compound & functional & remark & E_ads (negative if bound) [eV] & ΔEf (vs. H2O(g), CH4(g), H2(g)) [eV] \\
\hline
Ir(211) with adsorbed HCOOH & r²SCAN+rVV10//rev-vdW-DF2 & the same calculation in rev-vdW-DF2 missed its lab check & -1.35 & 0.91 \\